Simulation summary

* RbBrF4 (I4/mcm): r²SCAN+rVV10 formation energy -1.8 eV/atom
* V5RuGa2 (P-4m2): GGA-PBEsol formation energy -0.3 eV/atom
* BaPt2Ga2 (I4/mmm), nonmagnetic calculation: r²SCAN formation energy -0.8 eV/atom
* rock-salt EuO: r²SCAN+rVV10 formation energy -3.1 eV/atom [experiment: formation enthalpy -592 kJ/mol (298 K)]
* EuBi2O4Cl (P4/mmm): r²SCAN+rVV10 formation energy -2.1 eV/atom
* Pb4Cu3RuO12 (R3): r²SCAN formation energy -0.9 eV/atom
* BaCdSb2 (Imm2): r²SCAN+rVV10 formation energy -0.8 eV/atom
* TlMnF3 (Pm-3m): r²SCAN+U formation energy -2.6 eV/atom